{"compound": "Pt4Ru2Sc3Zr3", "space_group": "I4/mmm", "method": "MACE-MPA-0 (machine-learned potential)", "volume per atom [A^3/atom]": 18}
{"compound": "CdRbSbBr3Cl3", "space_group": "P1", "system": "-0.8% uniaxial strain along [100]", "method": "DFT-PBEsol", "remark": "without LO-TO splitting", "top zone-centre optical mode [cm^-1]": 227}